First-principles data

According to PBEsol, orthorhombic Fe2CoNi3B6 (Amm2, No. 38) (-2.25% biaxial strain in the (010) plane) has a magnetic moment of 0.16 μ_B/atom. According to PBE, tetragonal MnFe4 (I4/mmm, No. 139) (+2% biaxial strain in the (001) plane, other dimensions held) (remark: doubtful) has a magnetic moment of 1.37 μ_B/atom. According to LDA, cubic Sr2RuBiO6 (Fm-3m, No. 225) (remark: not the ground state) has a magnetic moment of 0.29 μ_B/atom. At the PBEsol level, tetragonal ZrVN2 (P4/mmm, No. 123) (remark: not the ground state) shows a magnetic moment of 0.31 μ_B/atom.